Calculated properties

TiRh4Zn2Ge in P4/mmm was studied in r2SCAN, where its Ti 3d electron count per atom (filled states) equals 2.8, its occupied Ti 3d band center relative to the Fermi level equals -3.09 eV, its Rh 4d electron count per atom (filled states) equals 8.5, its occupied Rh 4d band center relative to the Fermi level equals -3.23 eV, its Zn 3d electron count per atom (filled states) equals 10 and its occupied Zn 3d band center relative to the Fermi level equals -7.69 eV. Within r2SCAN+rVV10, 4Ha-niobium(IV) selenide is found to have an imaginary dielectric function ε2 (interband only) at 3 eV of 8.8 and an imaginary dielectric function ε2 (interband only) at 5 eV of 13. Within r2SCAN, SrAg6Ga4 in P-6m2 is found to have a worst-axis ρ0λ of 16.2 ×10⁻¹⁶ Ω m². the uranium platinum germanide UPtGe in Imm2, no. 44 was studied in r2SCAN, where its ωp equals 0.74 eV, its rms electron group velocity at EF equals 1.10 ×10⁵ m/s, its electrical resistivity times electron MFP equals 108 ×10⁻¹⁶ Ω m², its ωp,min equals 0.59 eV, its ħω_p (max) equals 0.90 eV and its resistivity–mean free path product along the best axis equals 79.6 ×10⁻¹⁶ Ω m². C₁₃H₁₀F₂N₂O₃ in P1̄, no. 2 was studied in HSE06, where its calculated energy band gap equals 4.32 eV. Within r2SCAN, Co₄Pt₅ intermetallic in I4/mmm, no. 139 is found to have a density of states at the Fermi energy including spin-orbit interaction of 0.65 per eV per atom and a SOC-corrected cohesive energy of 5.01 eV atom⁻¹. cobalt monoselenide in Pmmn, no. 59 was studied in r2SCAN+rVV10, where its mean Bader charge on cobalt atoms equals 0.54 e and its mean Bader charge on selenium atoms equals -0.54 e. the scandium chromium antimonide Sc₆CrSb₂ in P6̄2m, no. 189 was studied in r2SCAN, where its Sc 3d electron count per atom (filled states) equals 1.9, its occupied Sc 3d band center relative to the Fermi level equals -1.37 eV, its Cr 3d electron count per atom (filled states) equals 5.1, its occupied Cr 3d band center relative to the Fermi level equals -1.72 eV, its Sb 5s electron count per atom (filled states) equals 1.6 and its occupied Sb 5s band center relative to the Fermi level equals -10.01 eV. V2CS in R-3m was studied in r2SCAN, where its ωp equals 2.87 eV, its rms electron group velocity at EF equals 2.92 ×10⁵ m/s, its electrical resistivity times electron MFP equals 18.4 ×10⁻¹⁶ Ω m², its ωp,min equals 1.45 eV, its ħω_p (max) equals 3.36 eV and its resistivity–mean free path product along the best axis equals 13.6 ×10⁻¹⁶ Ω m². Within r2SCAN+rVV10, KBi(C₂O₄)₂·5H₂O in Fdd2, no. 43 is found to have a calculated smallest same-k valence-to-conduction gap with SOC of 3.08 eV. Within r2SCAN+rVV10, SbBO3 in C2/c is found to have an average volume per atom of 13.6 Å³ per atom. Within r2SCAN, the indium aluminum nitride InAl₃N₄ in Cm, no. 8 is found to have a m*_DOS (electrons) of 0.26 mₑ, an effective density of states in the conduction band at 300 K of 3.3e+18 per cm³, a spacing of the two lowest CBs of 2.06 eV, a mh* of 1.5 mₑ, a mh* (DOS) of 3.6 mₑ and an effective density of states at the valence band edge at 300 K of 1.7e+20 per cm³. YFe₂Si₂B in P4/mmm, no. 123 was studied in r2SCAN, where its unscreened Drude plasma energy equals 3.56 eV, its lowest principal unscreened plasma frequency equals 3.20 eV, its position of the lowest plasmon resonance equals 18.12 eV, its solar-weighted absorptance of an optically thick sample equals 50 %, its daylight transmission at 10 nm thickness equals 32 % and its width of the energy range where the principal components of Re ε differ in sign equals 0.00 eV. the scandium gallium antimonide Sc₅GaSb₂ in I4/mcm, no. 140 was studied in r2SCAN, where its average volume per atom equals 22.0 Å³ per atom. Within r2SCAN, La2MnPt4Si3 in P-4m2 is found to have a G of 46.5 GPa, a modulus of elasticity of 126 GPa, a Poisson's ratio of 0.35, a ρ of 10.7 g/cm^3, a bulk modulus of 143 GPa and a universal anisotropic index of 1.0. CaTiSiO5 in C2/c was studied in r2SCAN, where its Ti 3d electron count per atom (filled states) equals 1.9, its VBM-referenced center of mass of the occupied Ti 3d partial DOS equals -3.04 eV, its Si 3p electron count per atom (filled states) equals 0.9, its VBM-referenced center of mass of the occupied Si 3p partial DOS equals -4.00 eV, its O 2p electron count per atom (filled states) equals 5.1 and its VBM-referenced center of mass of the occupied O 2p partial DOS equals -2.25 eV.